DFT results

r²SCAN-D4//ωB97X-D3(BJ) gives gaseous MoMeF2⁻ (quintet, anion of: difluoro(methyl)molybdenum) an electronic energy of the triplet relative to the quintet of 0.32 eV.
PBE0-D3(BJ) gives the gas-phase reaction Zn(acac)2(PMe3) → Zn(acac)2 + PMe3 (acac: acetylacetonato) a Zn-P distance to the leaving ligand in the reactant of 2.401 Å, a total Wiberg-Mayer bond order to the leaving ligand of 0.28, a relaxed force constant of the bond that breaks of 69 N/m, a Bader charge on the leaving ligand in the reactant of 0.22 e and an electronic dissociation energy to unrelaxed fragments of 131 kJ/mol.